DFT results

When a 2D form of USeO5 (space group P21/m, monoclinic) (number of layers: 2) is calculated with r2SCAN+D3(BJ), the ionization energy is 7.3 eV.
When a (010)-oriented surface of ordered Cd0.8Zn0.2S0.6Se0.4 (space group Cm, monoclinic) (6.2 Å thin film) is calculated with HSE03, the ionization energy is 6.2 eV.
When a 2D form of TeSe2 (space group R-3m, rhombohedral) (number of layers: 3) is calculated with rev-vdW-DF2, the ionization energy is 5.6 eV.
When a sheet of WSTe is calculated with HSE06 (remark: doubtful), the ionization energy is 6.1 eV.
When a (110)-oriented surface of ordered Cd0.5Zn0.5O (space group Cmc21, orthorhombic) (9.1 Å thin film) is calculated with HSE12 (remark: doubtful: the cells may differ in a second way, such as a distortion that only some of them made, so their differences needn't come from the stated change), the ionization energy is 6.6 eV.
When a neutral Bi-on-Sb antisite in a sheet of BiSbTe3 (20 atoms per supercell) is calculated with PBEsol, the ionization energy is 5.2 eV.
When the (010) surface of MgCdO2 (space group Pmmn) (6.7 Å film) is calculated with HSE06, the ionization energy is 5.7 eV.
We ran LDA on a (100)-oriented surface of ordered Cd0.25Hg0.5Zn0.25S (space group I-42m, tetragonal) (8.6 Å thin film) and found that its ionization energy is 6.2 eV.
When a (010)-oriented surface of CsZnAs (cesium zinc arsenide) (space group C2/m, monoclinic) (10.4 Å thin film) is calculated with r2SCAN+SOC, the ionization energy is 3.4 eV.
When the (11-20) surface of InGaPSb (space group P3m1) (8.4 Å film) is calculated with r²SCAN, the ionization energy is 5.0 eV.
When a (010)-oriented surface of Cs2PbSn2Te4 (cesium lead tin telluride) (space group C2/m, monoclinic) (8.8 Å thin film) is calculated with r²SCAN, the ionization energy is 4.6 eV.
We ran r2SCAN+rVV10 on a (001)-oriented surface of Gd2S3-type Y2O3 (space group Pnma, orthorhombic) (19.2 Å thin film) and found that its ionization energy is 4.1 eV.
When the (100) surface of ScTiTaO6 (space group P42nm) (7.1 Å film) is calculated with PBEsol, the ionization energy is 7.8 eV.
We ran PBEsol on a (100)-oriented surface of Si3Ge2Sn (space group I-4m2, tetragonal) (6.0 Å layer with hydrogen surface passivation) and found that its ionization energy is 4.4 eV.
We ran r2SCAN+D3(BJ)-ATM on a 2D form of ordered ReS0.5Te1.5 (space group P-1, triclinic) (1 monolayer) and found that its ionization energy is 5.0 eV.
When S at the Se position (3-fold site) in a sheet of Bi2Se2Te (25% S-doped) is calculated with r²SCAN (remark: doubtful), the ionization energy is 5.7 eV.
When Sn substituting for I (site 2 of 2) in a sheet of LiInI4O12 (1 in 8) is calculated with r2SCAN+D3(BJ)-ATM (remark: doubtful), the ionization energy is 7.3 eV.
When a (100) film of Ba2SrS3 (about 11 Å thick ({110} on the underlying cubic axes), with Ra for the outermost Ba) is calculated with r²SCAN, the ionization energy is 3.7 eV.
When the (010) surface of cotunnite HfO2 (space group Pnma) (4.9 Å film) is calculated with HSE06, the ionization energy is 8.5 eV.
We ran HSE06 on the (010) surface of NaLiZnSe2 (space group C2/m) (8.1 Å film) and found that its ionization energy is 5.4 eV.
When a (100)-oriented surface of ordered Cd0.2Zn0.8S0.2Se0.8 (space group I-4m2, tetragonal) (6.0 Å thin film) is calculated with PBEsol, the ionization energy is 5.5 eV.
When a (100)-oriented surface of Hg2ZnTe3 (mercury zinc telluride) (space group I-4m2, tetragonal) (6.7 Å thin film) is calculated with HSE06, the ionization energy is 5.4 eV.
We ran LDA on a 2D form of Bi2In3SbTe9 (space group Cm, monoclinic) (number of layers: 2) (remark: doubtful) and found that its ionization energy is 5.3 eV.
When a (001)-oriented surface of tetragonal BaWO4 (9.4 Å thin film) is calculated with LDA, the ionization energy is 7.2 eV.